Calculated properties

| Formula | Space group | System | Theory | Remark | Result |
|---|---|---|---|---|---|
| Al4Y3Ge2 | No. 157 | - | BEEF-vdW | - | mean density of states in a window of roughly ±0.4 eV centred on E_F 0.425 states/eV per atom |
| RhMoZrHf | No. 99 | - | DFT-HSE06 | - | mean density of states in a window of roughly ±0.4 eV centred on E_F 0.615 states/eV per atom |
| NiPtY | No. 157 | - | DFT-HSE06 | - | mean density of states in a window of roughly ±0.4 eV centred on E_F 0.384 states/eV per atom |
| Al3Ag5Sr2 | No. 21 | Cd(Ag) center (site 4 of 4), 1 out of 15 | DFT-r2SCAN | - | mean density of states in a window of roughly ±0.4 eV centred on E_F 0.328 states/eV per atom |
| Sn3Pd12Nb | No. 123 | neutral Va(Pd) center (site 4 of 5), 32-atom host supercell | rSCAN | - | mean density of states in a window of roughly ±0.4 eV centred on E_F 0.388 states/eV per atom |
| InAgSe2 | No. 166 | - | DFT (LDA) | - | mean density of states in a window of roughly ±0.4 eV centred on E_F 0.363 states/eV per atom |
| IrRb2O2F4 | No. 12 | Se(O) center, 1 out of 8 | DFT-PBEsol | - | mean density of states in a window of roughly ±0.4 eV centred on E_F 0.375 states/eV per atom; spin polarization around the Fermi energy 55.43 %; total spin moment per cell 4 μB; maximum local spin moment 0.361 μB |
| TiNb2Al2 | P4/mbm | - | HISS | - | mean density of states in a window of roughly ±0.4 eV centred on E_F 0.472 states/eV per atom |
| Zr6SiSb2 | No. 157 | neutral Si(Sb) center, 27-atom host supercell | DFT-HSE06 | doubtful: the average over energy may be far from the value at the Fermi level itself, and can even change the other way | mean density of states in a window of roughly ±0.4 eV centred on E_F 0.303 states/eV per atom |
| In4NPAs2 | No. 111 | neutral Va(N) center, 32-atom host supercell | DFT-HSE06 | - | mean density of states in a window of roughly ±0.4 eV centred on E_F 0.128 states/eV per atom |
| Ru3Ta | No. 194 | - | r²SCAN+SOC | - | mean density of states in a window of roughly ±0.4 eV centred on E_F 1.077 states/eV per atom |
| Hf3B2Bi | P63/mmc | - | HSE03 | doubtful | mean density of states in a window of roughly ±0.4 eV centred on E_F 0.332 states/eV per atom |